Calculated properties

Compound & Symmetry & Case & Functional & Result \\
\hline
α-cristobalite SiO2 & P41212 & +1% uniaxial strain along [001] & non-SCC DFTB (tight binding) & strain-induced change in total energy 0.159 meV per atom; uniaxial stress σ (positive in tension) 0.388 GPa \\
tetragonal AsBrNa4 & I4/mmm & (001) biaxial strain, ε = -3% & vdW-DF-C09 & strain-induced change in total energy 7.074 meV per atom; ⟨σ$_{∥}$⟩ (tension positive) -1.391 GPa \\
WTaSe$_{4}$ & - & nanosheet, +0.5% in-plane uniaxial strain perpendicular to the shortest lattice vector & SevenNet-l3i5 (machine-learned potential) & strain-induced change in total energy 0.178 meV per atom; in-plane uniaxial stress (+ tensile, − compressive) 0.332 N/m \\
ordered Sn$_{0.5}$Ge$_{0.5}$O$_{2}$ & Cmmm & uniaxially strained by +2.4% along [010] & GGA-PBE & strain-induced change in total energy 6.332 meV per atom; uniaxial stress σ (positive in tension) 7.730 GPa \\
InGdN$_{2}$ & R$\bar{3}$m & (0001) in-plane biaxial strain of +3% & PET-OMat-S (machine-learned potential) & strain-induced change in total energy 23.80 meV per atom; ⟨σ$_{∥}$⟩ (tension positive) 8.624 GPa \\
Mo$_{2}$WAl & P2/m & +1.6% (100) biaxial strain, out-of-plane dimension fixed & PET-OMat-S (machine-learned potential) & strain-induced change in total energy 12.06 meV per atom; ⟨σ$_{∥}$⟩ (tension positive) 7.449 GPa \\
Ta$_{2}$ZrC$_{3}$ & C2/m & (001) in-plane biaxial strain of +0.75% & MACE-MPA-0 (machine-learned potential) & strain-induced change in total energy 2.715 meV per atom; ⟨σ$_{∥}$⟩ (tension positive) 4.904 GPa \\
calcium diiodide & Pnnm & uniaxially strained by +1.6% along [010] & DFT-LDA & strain-induced change in total energy 0.527 meV per atom; uniaxial stress σ (positive in tension) 0.288 GPa \\
Pb$_{3}$S$_{2}$Se & P$\bar{3}$m1 & (0001) in-plane biaxial strain of +0.8% & DFT-LDA & strain-induced change in total energy 0.767 meV per atom; ⟨σ$_{∥}$⟩ (tension positive) 0.638 GPa \\
ordered Ga$_{0.5}$Al$_{0.5}$As & Cm & uniaxially strained by -0.75% along [100] & GGA-PBEsol & strain-induced change in total energy 0.509 meV per atom; uniaxial stress σ (positive in tension) -0.933 GPa \\
brookite titanium(IV) oxide & Pbca & (001) in-plane biaxial strain of -3% & rigid-ion Morse (force field) & strain-induced change in total energy 24.88 meV per atom; ⟨σ$_{∥}$⟩ (tension positive) -12.59 GPa \\
PdCoRuSi$_{6}$ & I4mm & (110) in-plane biaxial strain of +3.6% & PET-OMat-S (machine-learned potential) & strain-induced change in total energy 18.23 meV per atom; ⟨σ$_{∥}$⟩ (tension positive) 5.830 GPa \\